DFT-r2SCAN gives Hf3TaC2As2 (space group P3m1) an average Bader volume per Hf atom of 12.4 Å³, an average Bader volume per Ta atom of 12.9 Å³, an average Bader volume per C atom of 14.1 Å³ and an average Bader volume per As atom of 22.1 Å³.
r2SCAN+rVV10 predicts that orthorhombic lead sesquioxide (space group Cmcm, #63) has an average Bader volume per Pb atom of 17.1 Å³ and an average Bader volume per O atom of 13.6 Å³.
DFT-r2SCAN predicts that monoclinic GaFrH3 (space group C2/m, #12) has an average Bader volume per Fr atom of 43.8 Å³, an average Bader volume per Ga atom of 19.2 Å³ and an average Bader volume per H atom of 13.6 Å³.
DFT-r2SCAN predicts that cubic Cr2WV (space group F-43m, #216) has an average Bader volume per V atom of 10.5 Å³, an average Bader volume per W atom of 19.1 Å³ and an average Bader volume per Cr atom of 12.0 Å³.